DFT results

r²SCAN+D3(BJ) run on In3S4 in C2/m finished: density of states within about 0.4 eV of the Fermi energy = 0.167 states/eV per atom
hybrid DFT (HSE06) run on beta-CuPd, molybdenum substituting for copper (MoCu), 1-in-16 replacement (remark: doubtful: a missing or small moment may come from starting with too little spin, or none) finished: substitution energy E_sub = 0.40 eV